Computed values

SrCu2Zn [R-3m, rhombohedral] | DFT (PBEsol) | density of states within about 0.2 eV of the Fermi energy: 0.445 states/eV per atom | average v_F: 7.119 10⁵ m/s | Voigt–Reuss–Hill shear modulus: 25.42 GPa | Young's modulus E in the Hill approximation: 66.38 GPa | elastic constant C11: 131.5 GPa | elastic constant C12: 57.06 GPa
MgHfCu2Ga2 [P-3m1, trigonal] | BEEF-vdW | density of states within about 0.2 eV of the Fermi energy: 0.291 states/eV per atom
Y2Si3Al3 [Pmmm, orthorhombic], on the lattice of Y2Ga3Al3 | HSE12s (remark: doubtful: the k-mesh, or the interpolation on it, may be too coarse) | density of states within about 0.2 eV of the Fermi energy: 0.450 states/eV per atom
Lu2PtO2 [I4/mmm] | TASK (remark: doubtful) | density of states within about 0.2 eV of the Fermi energy: 0.005 states/eV per atom
BaPdZn2 [R3m, rhombohedral] | PBEsol+SOC | density of states within about 0.2 eV of the Fermi energy: 0.591 states/eV per atom | average v_F: 5.189 10⁵ m/s
SrOsIrSe6 [P312] | WC | density of states within about 0.2 eV of the Fermi energy: 0.584 states/eV per atom
TaNb2RuN4 [Pmm2, orthorhombic] | DFT (PBEsol) | density of states within about 0.2 eV of the Fermi energy: 0.298 states/eV per atom
MgSc2Ir [P4/mmm, tetragonal], on the lattice of MgSc2Ni | DFT-LDA | density of states within about 0.2 eV of the Fermi energy: 0.734 states/eV per atom
KCo2P2 [I4/mmm, tetragonal] | HSE06 hybrid DFT | density of states within about 0.2 eV of the Fermi energy: 0.202 states/eV per atom
TiNbCN [P4/mmm, tetragonal] | DFT-LDA | density of states within about 0.2 eV of the Fermi energy: 0.367 states/eV per atom | average v_F: 7.376 10⁵ m/s
Cd5S2Se2Te [R3m] | HISS | density of states within about 0.2 eV of the Fermi energy: 0.071 states/eV per atom
Ir5RhSi4 [C2/m, monoclinic], +2.4% biaxial strain in the (001) plane | DFT (PBEsol) | density of states within about 0.2 eV of the Fermi energy: 0.234 states/eV per atom | E_strained − E_unstrained: 24.91 meV per atom | half-trace of the in-plane stress tensor (compression negative): 11.45 GPa
Sc3Cu2Zn [P4/mmm] | HSE06 hybrid DFT | density of states within about 0.2 eV of the Fermi energy: 0.482 states/eV per atom
MgAgZn2 [I4/mmm, tetragonal] | optB86b-vdW | density of states within about 0.2 eV of the Fermi energy: 0.272 states/eV per atom | average v_F: 10.25 10⁵ m/s
WRuAl2 [I4/mmm, tetragonal] | r²SCAN+rVV10 | density of states within about 0.2 eV of the Fermi energy: 0.657 states/eV per atom | average v_F: 5.668 10⁵ m/s
InGa3PSb3 [Amm2, orthorhombic], on the lattice of InGa3PAs3 | TASK | density of states within about 0.2 eV of the Fermi energy: 0.013 states/eV per atom
Ti3WCN [Imm2] | HISS | density of states within about 0.2 eV of the Fermi energy: 0.264 states/eV per atom
Ba3Mn2O5 [Immm, orthorhombic], on the lattice of Ba3Cu2O5 | r²SCAN+rVV10 | density of states within about 0.2 eV of the Fermi energy: 0.133 states/eV per atom | spin polarisation near the Fermi level: 13.14 % | maximum local spin moment: 3.219 μB
Sc4AsSe3 [Cmmm, orthorhombic] | DFT-LDA | density of states within about 0.2 eV of the Fermi energy: 0.463 states/eV per atom
WH [P63/mmc], -1.5% biaxial strain in the (0001) plane | HISS+SOC | density of states within about 0.2 eV of the Fermi energy: 0.222 states/eV per atom | average v_F: 4.673 10⁵ m/s | E_strained − E_unstrained: 8.082 meV per atom | half-trace of the in-plane stress tensor (compression negative): -10.43 GPa
TaSi [Pnma, orthorhombic] | LDA (VWN) | density of states within about 0.2 eV of the Fermi energy: 0.538 states/eV per atom
Ti4GaSi [I422, tetragonal] | vdW-DF-cx | density of states within about 0.2 eV of the Fermi energy: 0.883 states/eV per atom
VRu2Zn [P4/mmm, tetragonal], -1.5% uniaxial strain along [110] | DFT (PBEsol) | density of states within about 0.2 eV of the Fermi energy: 0.670 states/eV per atom | average v_F: 3.583 10⁵ m/s | E_strained − E_unstrained: 2.675 meV per atom | stress along the uniaxial loading direction (positive for tension): -4.323 GPa
B20 NiSi [P213], -2% biaxial strain in the (001) plane | AM05 | density of states within about 0.2 eV of the Fermi energy: 0.306 states/eV per atom | E_strained − E_unstrained: 4.874 meV per atom | half-trace of the in-plane stress tensor (compression negative): -3.023 GPa